DFT results

crystal & symmetry & system & method & result \\
\hline
Li4SrLa3V6O18 & P4/mmm & - & r2SCAN & density 5.33 g/cm³; energy above competing phases 67 meV/atom; cohesive energy 6.01 eV/atom; states at Fermi level 0.30 per eV per atom \\
AuCu$_{4}$PO$_{4}$ & P$\bar{1}$, no. 2 & - & r2SCAN+rVV10 & volume 12.1 Å³ per atom \\
ZnPdNa & P4$_{1}$22, no. 91 & - & r2SCAN & density 6.20 g/cm³; cohesive energy 2.55 eV/atom; states at Fermi level 0.30 per eV per atom \\
Mg7VO8 & R-3m & - & r2SCAN+U & net moment 0.00 μB per atom \\
Ba$_{4}$SiP$_{4}$ & P4$_{2}$/nmc, no. 137 & - & LAK & energy of formation -1.12 eV per atom \\
ZrZn$_{2}$GeN$_{4}$ & Pc, no. 7 & - & r2SCAN & net moment 0.00 μB per atom \\
Nb$_{2}$SnO$_{5}$ & P2/c, no. 13 & - & r2SCAN+rVV10 & energy of formation -2.50 eV per atom \\
LaMgGaTe4 & I-4 & - & the RPA on formation and cohesion (on r2SCAN's orbitals) & formation energy by the RPA -1.02 eV per atom \\
Cu$_{4}$MgLa & F$\bar{4}$3m, no. 216 & (110) surface & r2SCAN & surface energy 1.23 J/m² \\
HgZn4Se5 & I-4 & light: lamp, lifetime: 1, gap: HSE06, bands: semilocal & AMSET (on r2SCAN's bands) & mobility of electrons in the cell 419.4 cm²/(V s); mobility of holes in the cell 30.6 cm²/(V s) \\
V$_{2}$SiO$_{4}$ & Pnma, no. 62 & - & PBEsol+DMFT at 600 K, paramagnetic & largest instantaneous local moment along one axis by DMFT 3.02 μB; paramagnet's largest lasting local moment along one axis by DMFT 2.95 μB; gap of the paramagnet by DMFT 2.9 eV \\
Nb$_{2}$TaLiN$_{4}$ & Pmma, no. 51 & - & r2SCAN & net moment 0.00 μB per atom \\